{"formula": "Ta-Pt-In compound Ta₂Pt₂In", "sg": "I4/mmm", "xc": "r2SCAN", "mass density [g/cm^3]": 16.15, "mean nearest-neighbor separation [Å]": 2.755, "lattice parameter along the a axis [Å]": 3.276, "length of lattice vector c [Å]": 16.61, "⟨d⟩ from the Pt site to its 13 NNs [Å]": 3.000}
{"formula": "Ta₂AgCl₁₂ (tantalum silver chloride)", "sg": "P-1", "xc": "r2SCAN+D3(BJ)", "mass density [g/cm^3]": 3.916, "mean nearest-neighbor separation [Å]": 2.361, "lattice parameter along the a axis [Å]": 6.239, "cell length b [Å]": 6.552, "length of lattice vector c [Å]": 10.73, "average first-shell bond length around the Cl site [Å]": 2.400}
{"formula": "TiW₂Nb₃C₃ (titanium tungsten niobium carbide)", "sg": "R3", "xc": "r2SCAN", "mass density [g/cm^3]": 10.15, "mean nearest-neighbor separation [Å]": 2.138, "lattice parameter along the a axis [Å]": 5.336, "length of lattice vector c [Å]": 14.54, "⟨d⟩ from the W site to its 3 NNs [Å]": 2.117}
{"formula": "Ti-Mn compound Ti₃Mn", "sg": "Immm", "xc": "r2SCAN", "mass density [g/cm^3]": 5.442, "mean nearest-neighbor separation [Å]": 2.506, "lattice parameter along the a axis [Å]": 3.048, "cell length b [Å]": 4.437, "length of lattice vector c [Å]": 8.958, "⟨d⟩ from the Mn site to its 8 NNs [Å]": 2.568}
{"formula": "Ga₄P₃N", "sg": "Pm-3m", "xc": "r2SCAN", "mass density [g/cm^3]": 5.300, "mean nearest-neighbor separation [Å]": 2.472, "lattice parameter along the a axis [Å]": 4.944, "mean N–neighbor distance (6 nearest neighbors) [Å]": 2.472, "mean P–neighbor distance (6 nearest neighbors) [Å]": 2.472}
{"formula": "Y₄GaN₅ (yttrium gallium nitride)", "sg": "C2/m", "xc": "HSE06", "mass density [g/cm^3]": 6.046, "mean nearest-neighbor separation [Å]": 2.337, "lattice parameter along the a axis [Å]": 11.14, "cell length b [Å]": 3.367, "length of lattice vector c [Å]": 8.244, "conventional-cell β [°]": 118.4}
{"formula": "Cs₂ZnI₃Cl", "sg": "Immm", "xc": "r2SCAN", "mass density [g/cm^3]": 4.307, "mean nearest-neighbor separation [Å]": 3.033, "lattice parameter along the a axis [Å]": 5.324, "cell length b [Å]": 5.803, "length of lattice vector c [Å]": 18.65, "⟨d⟩ from the Zn site to its 2 NNs [Å]": 2.662}
{"formula": "Sr-Rh-Ga compound Sr₂RhGa", "sg": "R3m", "xc": "r2SCAN", "mass density [g/cm^3]": 4.381, "mean nearest-neighbor separation [Å]": 2.869, "lattice parameter along the a axis [Å]": 4.293, "⟨d⟩ from the Rh site to its 3 NNs [Å]": 2.479}
{"formula": "ordered CaTiSn₀.₅Si₀.₅O₅", "sg": "C2", "xc": "HSE06", "mass density [g/cm^3]": 4.036, "mean nearest-neighbor separation [Å]": 1.868, "lattice parameter along the a axis [Å]": 6.786, "cell length b [Å]": 8.893, "length of lattice vector c [Å]": 7.244, "conventional-cell β [°]": 114.7}
{"formula": "GaAlTeS₂", "sg": "Cmc2₁", "xc": "r2SCAN+D3(BJ)", "mass density [g/cm^3]": 4.203, "mean nearest-neighbor separation [Å]": 2.378, "lattice parameter along the a axis [Å]": 3.799, "cell length b [Å]": 19.16, "length of lattice vector c [Å]": 6.264, "mean S–neighbor distance (3 nearest neighbors) [Å]": 2.404}
{"formula": "MgLiCuSnSe₄", "sg": "I-4", "xc": "r2SCAN", "mass density [g/cm^3]": 4.449, "mean nearest-neighbor separation [Å]": 2.482, "lattice parameter along the a axis [Å]": 5.802, "length of lattice vector c [Å]": 11.74, "mean Cu–neighbor distance (4 nearest neighbors) [Å]": 2.441, "mean Li–neighbor distance (4 nearest neighbors) [Å]": 2.517}
{"formula": "AgReO₄ (silver rhenium oxide)", "sg": "I-4", "xc": "PBEsol", "mass density [g/cm^3]": 3.330, "mean nearest-neighbor separation [Å]": 1.829, "lattice parameter along the a axis [Å]": 6.233, "length of lattice vector c [Å]": 9.192, "⟨d⟩ from the Ag site to its 4 NNs [Å]": 2.225, "observed": "AgReO4 (I41/a): density = 6.933 g/cm³"}
{"formula": "Fr3AtI2Br3Cl3", "sg": "Cm", "xc": "r2SCAN", "mass density [g/cm^3]": 5.068, "mean nearest-neighbor separation [Å]": 2.912, "lattice parameter along the a axis [Å]": 17.58, "cell length b [Å]": 6.593, "length of lattice vector c [Å]": 8.740, "conventional-cell β [°]": 106.9}
{"formula": "ordered Li₀.₅K₀.₅AlS₂", "sg": "I-4", "xc": "r2SCAN", "mass density [g/cm^3]": 2.093, "mean nearest-neighbor separation [Å]": 2.398, "lattice parameter along the a axis [Å]": 6.385, "length of lattice vector c [Å]": 8.885, "⟨d⟩ from the K site to its 4 NNs [Å]": 2.986}
{"formula": "TaWNb₂P₄ (tantalum tungsten niobium phosphide)", "sg": "Fmm2", "xc": "r2SCAN", "mass density [g/cm^3]": 9.023, "mean nearest-neighbor separation [Å]": 2.499, "lattice parameter along the a axis [Å]": 6.551, "cell length b [Å]": 6.608, "length of lattice vector c [Å]": 11.47, "⟨d⟩ from the Nb site to its 6 NNs [Å]": 2.525}
{"formula": "ordered YMn₂Sn₁.₅Si₀.₅", "sg": "Amm2", "xc": "r2SCAN", "remark": "not the ground state", "mass density [g/cm^3]": 6.125, "mean nearest-neighbor separation [Å]": 2.696, "lattice parameter along the a axis [Å]": 6.057, "cell length b [Å]": 6.019, "length of lattice vector c [Å]": 11.63, "mean Sn–neighbor distance (5 nearest neighbors) [Å]": 2.707}
{"formula": "Sr₂FeAgO₆ (strontium iron silver oxide)", "sg": "R-3", "xc": "PBEsol", "mass density [g/cm^3]": 6.034, "mean nearest-neighbor separation [Å]": 2.009, "lattice parameter along the a axis [Å]": 5.596, "length of lattice vector c [Å]": 13.24, "⟨d⟩ from the Ag site to its 6 NNs [Å]": 2.106}
{"formula": "Ti4HfRu", "sg": "P4/mmm", "xc": "r2SCAN", "mass density [g/cm^3]": 7.617, "mean nearest-neighbor separation [Å]": 2.774, "lattice parameter along the a axis [Å]": 3.065, "length of lattice vector c [Å]": 10.93, "average first-shell bond length around the Ti site [Å]": 2.919}
{"formula": "MgGePAs", "sg": "I2₁2₁2₁", "xc": "r2SCAN", "mass density [g/cm^3]": 3.613, "mean nearest-neighbor separation [Å]": 2.418, "lattice parameter along the a axis [Å]": 5.819, "cell length b [Å]": 5.899, "length of lattice vector c [Å]": 10.86, "⟨d⟩ from the Ge site to its 4 NNs [Å]": 2.385}
{"formula": "PbHg₄SeTe₄", "sg": "R3m", "xc": "r2SCAN", "mass density [g/cm^3]": 7.319, "mean nearest-neighbor separation [Å]": 2.842, "lattice parameter along the a axis [Å]": 4.608, "length of lattice vector c [Å]": 59.19, "⟨d⟩ from the Pb site to its 4 NNs [Å]": 3.094}
{"formula": "Na4BrCl3", "sg": "Amm2", "xc": "PBEsol", "mass density [g/cm^3]": 1.802, "mean nearest-neighbor separation [Å]": 2.687, "lattice parameter along the a axis [Å]": 4.553, "cell length b [Å]": 10.49, "length of lattice vector c [Å]": 10.74, "⟨d⟩ from the Na site to its 4 NNs [Å]": 2.716}
{"formula": "pyrite PtP₂", "xc": "HSE06", "mass density [g/cm^3]": 9.243, "mean nearest-neighbor separation [Å]": 2.248, "lattice parameter along the a axis [Å]": 5.695, "mean shortest distance from P to any other atom [Å]": 2.177, "observed": "density = 9.238 g/cm³ (300 K), a = 5.694 Å (C2, powder, X-ray diffraction)"}
{"formula": "ordered In₀.₂₅Ga₀.₇₅TeI", "sg": "P1", "xc": "rVV10", "mass density [g/cm^3]": 5.062, "mean nearest-neighbor separation [Å]": 2.657, "lattice parameter along the a axis [Å]": 8.125, "cell length b [Å]": 8.246, "length of lattice vector c [Å]": 8.515, "mean In–neighbor distance (4 nearest neighbors) [Å]": 2.845}
{"formula": "SrSiF6", "sg": "R-3", "xc": "r2SCAN", "mass density [g/cm^3]": 2.769, "mean nearest-neighbor separation [Å]": 1.781, "lattice parameter along the a axis [Å]": 5.797, "length of lattice vector c [Å]": 14.20, "⟨d⟩ from the Si site to its 6 NNs [Å]": 1.692}